DFT results

compound; functional; d_min (film–substrate) [Å]; interfacial dipole shift [eV]
tetragonal Hf5Te4(110)/orthorhombic AlGaN2(100) [wurtzite (11-20)]; r²SCAN+rVV10; 2.07; -0.706
tetragonal MnIr(112)/orthorhombic Sb2S3(101), lattice match 2; r²SCAN+rVV10; 2.20; -1.46
Pm-3m ScAl3(100) on Fm-3m HgF2(110), fit 3; r²SCAN+rVV10; 1.76; -1.70
hexagonal Nb3Te4(10-10)/tetragonal HgCdTe2(100) [zincblende (110)]; r²SCAN+rVV10; 2.74; -1.28